When an O atom (bonded to 2 In and 1 Ga; 3.21 Å from the defect) at interstitial H (charge -1; as H on metal; nearest metals Ga at 1.6 Å, Ga at 2.0 Å, Ga at 2.8 Å, Zn at 3.3 Å and In at 3.4 Å) in amorphous InGaZnO4 with a low mass density of 4.75 g cm⁻³ is calculated with r2SCAN (remark: such values missed their lab check; a learned potential made the glass; usually not the lowest form at this charge), the C_Q(¹⁷O) is 5.08 MHz and the electric field gradient asymmetry parameter is 0.53.